- Ti3Ag3Pd2 (R-3m): EAM (force field) volume per atom 17.0 Å³/atom
- beryllium mercury sulfide Be$_{3}$HgS$_{4}$ (P$\bar{4}$3m): LDA volume per atom 16.3 Å³/atom
- ZrPb$_{2}$O$_{2}$Se$_{2}$ (I4/mmm), +3% strain applied along the [110] axis: PBEsol volume per atom 20.3 Å³/atom
- Co-Pd-Au-Sn compound CoPdAu$_{2}$Sn$_{4}$ (C2/m), -2.4% biaxial strain parallel to (100): SevenNet-l3i5 (machine-learned potential) volume per atom 20.7 Å³/atom